Calculated properties

gas-phase reaction TiI4 → TiI3 + I / a collision-limit estimate on r2SCAN-D4//PBE0-D3(BJ) (remark: not checked against measurements) / log10 of an upper bound on the high-pressure rate constant in s⁻¹ (200 °C) -10.7 / log10 of an upper bound on the high-pressure rate constant in s⁻¹ (300 °C) -5.8 / log10 of an upper bound on the high-pressure rate constant in s⁻¹ (400 °C) -2.3
Cl⁺ fragment ion production via e⁻ + IrCl2Br → IrClBr + Cl⁺ + 2e⁻ in the gas phase / B2GP-PLYP-D3(BJ)//ωB97X-D3(BJ) (remark: not checked against measurements) / thermochemical threshold energy at 0 K 15.48 eV
ZnInGaO4 [R3m], Fe on In's site, ordered model, charge +2, 3 unpaired electrons, no free-carrier scattering, averaged over directions / r2SCAN + T-matrix and Boltzmann transport (remark: this method missed its lab check on dopants that give free carriers; the defect's scattering is probably a little low; leaves out scattering by the defect's spin or reorientation; the change in the bonds probably reaches beyond the atoms calculated; the real, disordered material conducts heat much less well) / lattice thermal conductivity at 300 K (1e17 defects/cm³) 24.8 W/(m K) / lattice thermal conductivity at 300 K (1e18 defects/cm³) 24.7 W/(m K) / lattice thermal conductivity at 300 K (1e19 defects/cm³) 24.0 W/(m K) / lattice thermal conductivity at 300 K (1e20 defects/cm³) 20.0 W/(m K) / lattice thermal conductivity at 300 K (1e21 defects/cm³) 11.3 W/(m K)
amorphous oxide of In and Zn in the atomic ratio 1:3, O atom (bonded to 1 In and 3 Zn; 2.92 Å from the defect) at interstitial H (charge -1; as H on metal; nearest metals Zn at 1.7 Å, Zn at 1.7 Å, Zn at 2.9 Å, In at 2.9 Å and Zn at 3.1 Å) / HSE06 on r2SCAN geometries (remark: such values missed their lab check; a learned potential made the glass; usually not the lowest form at this charge) / quadrupole coupling C_Q of ¹⁷O 2.24 MHz
elementary step MoO2Cl2* + H* → MoO2Cl* + HCl* on Mo(321) / RPBE//rev-vdW-DF2 (remark: probably too high; only an estimate, as no saddle converged) / activation barrier from the separately adsorbed reactants 2.55 eV
monoclinic P21/c ZrO2 co-doped with In (6.25%) and Nb (6.25%) on the cation sublattice, fully relaxed, single Zr28In2Nb2O64 SQS / r²SCAN (remark: not checked against measurements) / shortest edge of the pseudocubic cell 5.145 Å / middle edge of the pseudocubic cell 5.216 Å / longest edge of the pseudocubic cell 5.328 Å
wurtzite BeO [P63mc], interstitial Na / HSE (remark: the carriers may be the host's own; a lower state may be missing; a further charge may be stable; this method missed its lab check) / only stable charge 1 e
C54 TiSi2(001) under a thin melt-quenched Si3N4 layer, layer of 49 atoms per nm², mean of 2 samples, 157 Å² surface cell, with a the shortest axis and c the longest / r2SCAN + Boltzmann transport (remark: this method missed its lab check on pure metals; a learned potential made the layer; the bare face reconstructs in this cell) / diffuseness 1 - p of electron scattering (share of drift momentum lost, 0 if specular) 0.806 / added resistivity times thickness per surface of a thick film (averaged over current directions) 13.24 μΩ cm nm / added resistivity times thickness per surface of a thick film (current along [100]) 14.70 μΩ cm nm / added resistivity times thickness per surface of a thick film (current along [010]) 11.77 μΩ cm nm
reactant complex of the gas-phase reaction HfCpCl3 + cyclo[NHSiH2NHSiH2] → Hf(cyclo[NSiH2NHSiH2])Cl3 + CpH, singlet; second reactant: a molecular model of a silazane ring of two Si; surface modeled: silicon nitride / ωB97X-D3(BJ) / H-C distance (bond that the reaction forms) 2.96 Å / H-C Mayer bond order (bond that the reaction forms) 0.00
a free-standing (201) film of 3 cation layers cut from antipolar orthorhombic (Pbca) HfO2, indexed on a 10.0 × 5.2 × 5.0 Å cell, bare / r2SCAN on r2SCAN+rVV10 geometries (remark: not checked against measurements) / energy of the crystal that it was cut from relative to the bulk monoclinic (P21/c) phase 44.1 meV per cation
amorphous Ta4N5 with one Ta atom replaced by Y, avg. over sites / r²SCAN (remark: a learned potential made the glass) / Bader charge of Y 1.88 e / Bader volume of Y 12.9 Å³ / magnetic moment of Y 0.0 μB / distance from Y to its nearest atom 2.21 Å
GaN [P63mc], wurtzite-type, equal biaxial tensile strain parallel to (11-20), out-of-plane lattice parameter optimized / r²SCAN / strain energy (at 12% biaxial strain) 349.1 meV/atom
gas-phase dissociative ionization e⁻ + ZrF4(thf) → ZrF3(thf)⁺ + F + 2 e⁻, thf: tetrahydrofuran / B2GP-PLYP-D3(BJ)//ωB97X-D3(BJ) (remark: not checked against measurements) / thermochemical threshold energy at 0 K 12.22 eV
free-standing TiO2 in the rutile structure (P42/mnm, (101) slab, thickness = 3 cation layers), no adsorbates / PBEsol on r2SCAN+rVV10 geometries (remark: not checked against measurements) / surface energy (mean of both faces) 1.3 J/m2 / magnitude of the difference between its faces' vacuum levels 0.00 eV
Cl at the Σ9 (221)[1-10] symmetric tilt boundary in face-centred cubic Cu, 1.3 at/nm² of solute / RPBE (remark: the same calculation in r2SCAN missed its lab check) / segregation energy from its most stable site in bulk Cu (negative if bound) (most stable site) -0.64 eV
hydroxylated α-Al2O3(0001) slab carrying 15.3 bridging OH groups per square nanometer of surface, surface Al atom (bonded to 5 O; 1.4 Å below the adsorbate-free surface's top heavy atom) beside intact adsorbed PF5, adsorbed at an areal density of 0.73/nm² / HSE06 ΔSCF on r2SCAN+rVV10 geometries (remark: its lab check passed, but had no case like this; at best metastable, as a reacted form is lower; a bond of the surface opens) / core-level Al 2p3/2 binding-energy shift (relative to the substrate's own line) 0.58 eV